Within r2SCAN+rVV10, a CuInP2S6-type monolayer of CuGaP2Se6 (lowest form kept from a search in a 1×2 cell, on the polar form's lattice, space group P21) (remark: not checked against measurements; only roughly relaxed, and may have returned to the polar or another known form) is found to have an energy relative to the polar form of 44 meV per 10-atom cell, a magnitude of the electrostatic potential step across it of 0.00 V and a thickness between its outer atomic planes of 3.90 Å.
Within r2SCAN, a CuInP2S6-type monolayer of CuLaP2S6 (in a form with no polar shift, on its own relaxed lattice) (remark: not checked against measurements) is found to have an energy relative to the polar form of 290.21 meV per 10-atom cell.
AgSbP$_{2}$Se$_{6}$ (monolayer, CuInP$_{2}$S$_{6}$-type) (in a form with no polar shift, on the polar form's lattice) was studied in r2SCAN+rVV10 (remark: not checked against measurements; it has no polar well), where its energy relative to the polar form equals 0.0 meV per 10-atom cell.